First-principles data

compound	symmetry	case	method	remark	result
rubidium cesium yttrium selenide RbCsY2Se4	P-6m2	-	PET-OMAD-S (machine-learned potential)	-	lowest zone-centre optic mode frequency (negative when imaginary) 36.22 cm-1
CrMn2Ni	P4/mmm	-0.75% uniaxial strain along [100]	DFT (PBEsol)	doubtful	lowest zone-centre optic mode frequency (negative when imaginary) 188.0 cm-1
intermetallic HfPtPd2	P4/mmm	-	DFT (PBEsol)	-	lowest zone-centre optic mode frequency (negative when imaginary) 109.3 cm-1; phonon-limited basal-plane resistivity at 300 K 10.46 μΩ-cm; c-axis resistivity due to electron-phonon scattering at 300 K 10.34 μΩ-cm; e-ph coupling constant 0.051; conduction-electron mean free path at 300 K 72.15 nm
yttrium nickel zinc silicide Y2NiZnSi2	Pmm2	-	PET-OMat-S (machine-learned potential)	-	lowest zone-centre optic mode frequency (negative when imaginary) 112.2 cm-1